DFT results

Formula & Case & Theory & Remark & Result \\
\hline
Al on W's site beside a vacancy of Se in free-standing monolayer 2H-WSe2 & - & hybrid DFT (HSE06) & not checked against measurements & formation energy when neutral (from fcc Al, bcc W and solid Se) 4.40 eV \\
Si(001)-(2×1):H surface, apart from the reacting sites & reaction GeH3CH3(g) → GeH2CH3* + H* (dissociative adsorption) at neighbouring atoms of two dimers in one row (bare Si and bare Si), surface cell area 2.36 nm² & rev-vdW-DF2//r2SCAN+rVV10 & r2SCAN+rVV10 missed its lab check on barriers & Ea from the adsorbed state 0.07 eV; relative energy of the transition state (zero = separated reactants) -0.48 eV; reverse reaction barrier 2.12 eV \\
bare w-ZnO(10-10) & surface O atom (bonded to 2 Zn, and to W of the adsorbate; 0.3 Å above the adsorbate-free surface's top heavy atom) beside the adsorbed product of the step WF6 → WF5* + F*, surface concentration Γ = 0.75 nm⁻² & HSE06 ΔSCF on r2SCAN+rVV10 geometries & its lab check passed, but had no case like this; the product may have lower forms; less sure, as electrons probably drifted into a level that the hole pulls down & O 1s binding energy (referenced to the vacuum level of the adsorbate-free surface, calibrated to one measured line) 537.25 eV; O 1s BE shift from the substrate signal 1.88 eV \\
reaction NiCp2* → Ni(Cp)* + (Cp)* on Ni/Si-terminated NiSi(111) precovered with 3.9 I per nm² & 1.54 nm² surface supercell & RPBE//rev-vdW-DF2 & the layer rearranges into a higher form than its reference, and a lower one may exist; DFT didn't follow the whole path; the clean surface's value is doubtful & ΔEa,app (covered − clean), with gas-phase reference states 1.24 eV \\